Computed values

With r²SCAN ΔSCF, we obtain for an O atom (neighbours Ga at 1.85 Å (which has 4 O), Zn at 2.06 Å (5 O), In at 2.18 Å (5 O); 1.74 Å from the defect) at an O vacancy (charge +2; the missing O was bonded to 2 In and 2 Zn; nearest metals In at 2.0 Å, Zn at 2.5 Å, In at 2.6 Å, Zn at 3.1 Å and Zn at 3.3 Å) in amorphous InGaZnO4 of low density (5.53 g/cm³) (remark: not checked against measurements; a learned potential made the glass; includes a lasting rearrangement of the glass; without the cell's charged background, about 0.2 eV higher per unit of positive charge) an O 1s chemical shift in binding energy, referenced to the average of all O sites in the defect-free film of 0.03 eV.